Simulation summary

learned potential, on a structure that it relaxed and DFT didn't gives the (110) facet of Mn3Os4Si (Im-3m) (slab: large) a N adsorption energy from a machine-learned potential (geometry optimized with that potential, not DFT) of -1.17 eV, an O adsorption energy from a machine-learned potential (geometry optimized with that potential, not DFT) of -0.65 eV and an E_ads(N) − E_ads(O) from an MLIP (MLIP-relaxed structure, no DFT relaxation) of -0.52 eV.
r²SCAN predicts that LaTiTaO6 (P-31m) has a crystallographic density Dx of 6.26 g/cc, a signed distance to the hull of all other phases (positive above) of 59 meV atom⁻¹ and an E_coh of 7.15 eV per atom.
r²SCAN predicts that Ba5BeTa24O66 (P1) has an enthalpy of formation of -3.15 eV per atom.
r²SCAN predicts that Al2SbO5F (Pnma) has a shear elastic modulus of 119 GPa and a Young's modulus of 297 GPa.